First-principles data

| Formula | Space group | Case | Functional | Bulk modulus K [GPa] | expt. |
|---|---|---|---|---|---|
| SnTe | #221 | - | r²SCAN | 42 | SnTe (rock-salt, Fm-3m): bulk modulus 42 GPa |
| HfMoC | P3m1 | - | PET-OMat-S (machine-learned potential) | 198 | - |
| RuCoPdSi6 | #107 | - | MACE-MPA-0 (machine-learned potential) | 159 | - |
| MnSi2 | #139 | - | PBE | 188 | - |
| SiGe | #53 | - | GFN1-xTB (tight binding) | 79 | - |
| GaBP2 | #160 | - | MACE-MPA-0 (machine-learned potential) | 95 | - |
| CsGeBrI2 | #123 | - | r²SCAN | 22 | - |
| MgO | #225 | - | PET-OMat-S (machine-learned potential) | 153 | bulk modulus 160.3 GPa (isothermal) |
| NbAg | #65 | on the lattice of MoAg | PBEsol | 215 | - |
| Sn2ZnTe3 | #164 | - | PET-MAD-S 1.6 (machine-learned potential) | 43 | - |
| TlGaTe2 | #166 | - | PET-OMAD-S (machine-learned potential) | 44 | - |
| HfTa3C2As2 | #156 | - | MACE-MPA-0 (machine-learned potential) | 227 | - |
| W3Ag | #10 | - | EAM (force field) | 249 | - |
| Ti2MoRu3 | #123 | - | PET-OMAD-S (machine-learned potential) | 236 | - |
| Ti3NbN4 | #221 | - | PBE | 285 | - |
| Mn3CoCu2Al6 | #123 | - | SevenNet-0 (machine-learned potential) | 130 | - |